DFT results

Crystal; System; Method; Remark; Arrhenius activation energy at 250 °C, relative to the adsorbed state [eV]; Base-10 logarithm of the Arrhenius A factor for reaction from the adsorbed precursor state in s⁻¹ at 250 °C; log10(k/s⁻¹) from the adsorbed state at 250 °C; log10 of the probability of reaction per gas-surface collision at 250 °C
amorphous HfO₂ with 6.7 OH/nm²; "reaction [C4H9S]* + HfCp(OMe)3 → OMe* + [C4H9S]Hf(C5H5)(OMe)2 (HfCp(OMe)3 = (cyclopentadienyl)trimethoxohafnium) at a full inhibitor layer of butanethiol (bound by BuSH + OH* → C4H9S* + H2O; 3.3 per nm²), surface cell area 1.19 nm², p = 10 Pa"; transition-state theory on r2SCAN+rVV10; "not checked against measurements; from a constrained structure, not a true saddle; one patch of a glass that a learned potential made; with estimated vibrations"; 0.20; 7.3; 5.3; -6.9